Computed values

Compound  Symmetry  System  experimental value  Functional  Remark  Result
In3VO7  R3m  -1% biaxial strain in the (0001) plane  -  PET-MAD-S 1.6+D3(BJ) (machine-learned potential)  -  atomic volume 14.5 A^3/atom
AlSiSb  P3m1  -1.5% biaxial strain in the (11-20) plane  -  PBEsol  -  strain energy per atom 4.671 meV/atom; half-trace of the in-plane stress tensor (compression negative) -1.899 GPa
tetragonal Ca$_2$MgHg$_4$Ga$_3$  P$\bar{4}$m2, no. 115  -  -  HSE12+SOC  -  calculated bandgap 0.00 eV
AgGaTe2  I-42d  +1.5% biaxial strain in the (001) plane, other dimensions held  -  r2SCAN  -  harmonic mean of the directional hole effective masses 0.160 m0; strain energy per atom 3.983 meV/atom; half-trace of the in-plane stress tensor (compression negative) 1.393 GPa
CsAgAu2Se2  C2/c  -  -  PBEsol  -  ΔH$_f$ -0.41 eV/atom
Ga2Sc3N5  C2/m  on the lattice of Ga2Al3N5  -  GW (G0W0 from PBE)  -  calculated bandgap 1.76 eV
K2Ca2SbBi  P4mm  -  -  LDA  -  Debye temperature from elastic constants 162.4 K
rhombohedral Pd$_2$CuSn$_4$  R$\bar{3}$m, no. 166  (11$\bar{2}$0) in-plane biaxial strain of +1%  -  HSE06  -  atomic volume 21.0 A^3/atom
orthorhombic Cs$_2$K$_4$I$_5$Br  Amm2, no. 38  -  -  PBEsol  -  atomic volume 46.9 A^3/atom
Zr3Pt4Sb4  I-42m  -  -  PBEsol  -  lowest ω$_{opt}$(Γ) (< 0 if imaginary) 90.04 1/cm; mean high-frequency relative permittivity 17.18; polarization-averaged long-wavelength refractive index 4.145
triclinic C$_{12}$H$_4$P$_2$Se$_2$  P$\bar{1}$, no. 2  -  -  LDA  -  calculated bandgap 0.58 eV
tetragonal Hf$_6$CuAuAl$_4$  I4/mmm, no. 139  -  -  r2SCAN+rVV10  -  DOS near E$_F$ (about ±0.4 eV) 0.652 states/eV per atom
rhombohedral Cd$_2$SnGeS$_6$  R3, no. 146  -  -  r2SCAN+D3(BJ)  -  ΔH$_f$ -0.55 eV/atom
InNiF3  Pm-3m  -  -  PBEsol  -  calculated bandgap 0.37 eV
cubic CrCo$_3$S$_4$  P$\bar{4}$3m, no. 215  -  -  PBEsol  -  Voigt–Reuss–Hill shear modulus 17.84 GPa; polycrystalline Young's modulus (Hill) 49.57 GPa; elastic stiffness coefficient c$_{11}$ 140.2 GPa; elastic stiffness coefficient c$_{12}$ 41.70 GPa; elastic stiffness coefficient c$_{44}$ 7.57 GPa; ν (Hill average) 0.389
trigonal TiReTe$_4$  P$\bar{3}$m1, no. 164  -  -  rev-vdW-DF2  -  ΔH$_f$ -0.21 eV/atom
monoclinic C$_2$H$_7$NS  Cc, no. 9  under an applied pressure of 4.5 GPa  -  HSE06+D3  doubtful: two programs disagree under rVV10  electron effective mass m* 1.16 m0
cubic Sr$_2$LuFeO$_6$  Fm$\bar{3}$m, no. 225  +2% biaxial strain parallel to (001), zero out-of-plane strain  -  r2SCAN  not the ground state  maximum local spin moment 2.607 Bohr magnetons; strain energy per atom 10.88 meV/atom; half-trace of the in-plane stress tensor (compression negative) 6.971 GPa
V2S5  P21/m  -  -  r2SCAN+D3(BJ)  -  DOS near E$_F$ (about ±0.4 eV) 0.173 states/eV per atom
tetragonal RuNi$_2$Ga  P4/mmm, no. 123  -  -  PBEsol+DMFT  -  calculated bandgap 0.00 eV
hexagonal MgZn$_5$Se$_6$  P$\bar{6}$2m, no. 189  -  -  r2SCAN  -  electron effective mass m* 0.15 m0
rhombohedral MnAl$_2$TiO$_6$  R3, no. 146  (0001) in-plane biaxial strain of +0.5%  -  PBEsol+DMFT  not the ground state  largest long-lived d-shell local moment in the paramagnetic state 4.824 Bohr magnetons; largest instantaneous d-electron local moment 4.841 Bohr magnetons
Fe6BSi2  P-62m  -  -  PET-OMat-S (machine-learned potential)  -  incompressibility 189 GPa
orthorhombic OsNi$_4$  Immm, no. 71  -  -  PBEsol  -  atomic volume 11.1 A^3/atom
monoclinic B$_6$As$_5$Sb  Cm, no. 8  -  -  PBEsol  doubtful  electron effective mass m* 0.29 m0
tetragonal Pt$_3$In  I4/mmm, no. 139  -  Pt3In (Cu3Au type, Pm-3m): band gap = 0 eV (a metal, no gap)  PBEsol  -  calculated bandgap 0.00 eV
cubic CoPd  Pm$\bar{3}$m, no. 221  lattice parameters set to CoNi values  unstrained CoPd (phase not stated): saturation moment per atom = 1.16 μB  WC  -  magnetic moment per atom 0.90 μ_B/atom
orthorhombic NbMoNi$_3$Al$_3$  Pmm2, no. 25  -  -  vdW-DF-C09  -  DOS near E$_F$ (about ±0.2 eV) 0.860 states/eV per atom
rhombohedral In$_6$WO$_{12}$  R$\bar{3}$, no. 148  (11$\bar{2}$0) in-plane biaxial strain of +1.5%  -  PBEsol  -  strain energy per atom 3.911 meV/atom; half-trace of the in-plane stress tensor (compression negative) 3.552 GPa
Mn3CoPt4  C2/m  -  -  PBEsol+DMFT  not the ground state  calculated bandgap 0.00 eV
Cs2TaBr6  Fm-3m  -  -  BEEF-vdW  -  incompressibility 10 GPa
monoclinic TiMnAu$_6$  C2/m, no. 12  -  -  r2SCAN  -  lattice parameter along the a axis 8.993 angstrom; b 4.112 angstrom; c-axis length 8.263 angstrom; density 15.72 g/cc; mean nearest-neighbor separation 2.855 angstrom; lattice angle β of the conventional cell 117.3 deg